Simulation summary

crystal & space group & case & functional & remark & result \\
\hline
Hf2CN & C2/m, no. 12 & -3% uniaxial strain along [100] & PET-OMat-S (machine-learned potential) & - & energy relative to the unstrained cell 13.28 meV/atom; uniaxial stress, positive in tension -11.78 GPa \\
Cd6S2Se3Te & P31m, no. 157 & +2.4% uniaxial strain along [0001], other dimensions held & Stillinger-Weber (force field) & - & energy relative to the unstrained cell 4.960 meV/atom; uniaxial stress, positive in tension 2.367 GPa \\
AgPdGa6 & P4/mmm, no. 123 & - & r²SCAN & doubtful & density of states within about 0.2 eV of the Fermi level 0.288 states/eV per atom \\
cubic perovskite rubidium magnesium trifluoride & - & - & LAK & - & formation energy -3.66 eV per atom \\
TaWMo2P4 & Pmm2 & - & r²SCAN & - & volume 14.8 Å³ per atom \\
α-NaS & P-62m & +1.6% biaxial strain in the (0001) plane & GGA-PBE & - & strain normal to the (0001) plane -0.497 % \\
Ti2PN & P4/mmm, no. 123 & at 3 GPa & GGA-PBE & - & lattice constant a 3.277 Å; lattice constant c 4.652 Å; density 4.678 g/cm³; mean distance to the nearest neighbour 2.317 Å; shortest distance from Ti to its first shell of neighbours 2.317 Å; longest distance from Ti to its first shell of neighbours 2.326 Å \\
indium metal (In) & I4/mmm, no. 139 & - & PBE+SOC & - & density of states within about 0.2 eV of the Fermi level 0.436 states/eV per atom; mean Fermi velocity 15.06 10⁵ m/s \\
MgCdPb2O4 & P4mm, no. 99 & at 4 GPa & rev-vdW-DF2 & - & change in volume -11.46 % \\
Hf2VN3 & Immm, no. 71 & no spin & GGA-PBEsol & - & lattice constant a 3.112 Å; lattice constant b 4.391 Å; lattice constant c 9.281 Å; density 11.78 g/cm³; mean distance to the nearest neighbour 2.174 Å \\
ordered Cd0.5Hg0.5Te & Cm, no. 8 & - & MACE-MPA-0 (machine-learned potential) & - & energy relative to the Cm order with 39% unlike pairs -0.747 meV/atom \\
FePtAs & P-62m & - & GGA-PBE & - & formation energy 0.03 eV per atom \\
ordered Sn0.25Ge0.375Si0.375 & Pm, no. 6 & - & HSE06 & doubtful: the step to a band edge, which was taken from another method's bands, may not hold here & calculated smallest direct gap 0.552 eV \\
WTiV2O8 & P2/m, no. 10 & at 4 GPa & GGA-PBEsol & - & density of states within about 0.4 eV of the Fermi level 0.450 states/eV per atom; spin polarisation near the Fermi level 77.14 %; largest spin moment on one atom 1.541 μB \\
Ge2SbGaTe5 & P3m1 & -1.6% biaxial strain in the (0001) plane & GGA-PBEsol & - & calculated band gap 0.00 eV \\
Ga4NP3 & P-4m2 & +6.75% shear strain between [100] and [001] & GW (G0W0@PBE) & - & calculated band gap 0.85 eV \\